Simulation summary

Calculations on a neutral Ga vacancy defect (site 2 of 2) in trigonal ordered In0.5Ga0.5Se (P3m1) (cell size N_atoms = 32) with HSE06 yield a calculated largest Eg near the Fermi energy of 0.721 eV and a calculated HOMO-LUMO energy gap ΔEHL of 0.000 eV.